wurtzite aluminum nitride, Ni dopant on an Al site (Ni_{Al}), charge -2, spin 1/2, about Cs symmetry, nucleus: Al with 4 N at 1.88 to 1.89 Å, 5.06 Å from the atom with the most spin | PBEsol on HSE06 geometries (remark: the isotropic part lacks core polarization) | ²⁷Al isotropic hyperfine coupling constant 5.11 MHz | b(²⁷Al) = (A∥ − A_iso)/2 0.52 MHz